Simulation summary

Al7BN8 [Cm, No. 8], substitutional Ru impurity at the Al site, an ordered alloy, on the 4b site with 4 N neighbours at a mean 1.90 Å by r2SCAN meta-GGA → distance from the Ru atom to its nearest neighbour, N (charge 0) 2.00 Å, displacement of the Ru atom from the lattice site (charge 0) 0.25 Å, distance from the Ru atom to its nearest neighbour, N (charge -1) 2.10 Å, displacement of the Ru atom from the lattice site (charge -1) 0.35 Å